Calculated properties

* orthorhombic Cd2YPt (Cmcm): PET-OMat-S (machine-learned potential) arithmetic mean of the Voigt and Reuss shear moduli 26.85 GPa, VRH-averaged elastic modulus E 72.52 GPa, Poisson's ratio (Voigt–Reuss–Hill average) 0.350, longitudinal sound speed in the polycrystalline material 3.508 km s⁻¹, shear sound speed (polycrystalline) 1.684 km s⁻¹, Debye temperature from elastic constants 200.2 K
* Co2Fe5Ni5 (C2/m): SevenNet-0 (machine-learned potential) arithmetic mean of the Voigt and Reuss shear moduli 49.32 GPa, VRH-averaged elastic modulus E 132.7 GPa, Poisson's ratio (Voigt–Reuss–Hill average) 0.346, longitudinal sound speed in the polycrystalline material 4.957 km s⁻¹, shear sound speed (polycrystalline) 2.408 km s⁻¹, Debye temperature from elastic constants 359.7 K
* orthorhombic TiCu6Al6 (Immm): PET-OMat-S (machine-learned potential) arithmetic mean of the Voigt and Reuss shear moduli 64.94 GPa, VRH-averaged elastic modulus E 164.4 GPa, Poisson's ratio (Voigt–Reuss–Hill average) 0.265, longitudinal sound speed in the polycrystalline material 6.109 km s⁻¹, shear sound speed (polycrystalline) 3.453 km s⁻¹, Debye temperature from elastic constants 476.0 K
* KBiZr2O6 (R3): DFT (r2SCAN) arithmetic mean of the Voigt and Reuss shear moduli 65.18 GPa, VRH-averaged elastic modulus E 161.1 GPa, elastic modulus C11 211.5 GPa, elastic modulus C12 77.79 GPa, elastic modulus C13 47.31 GPa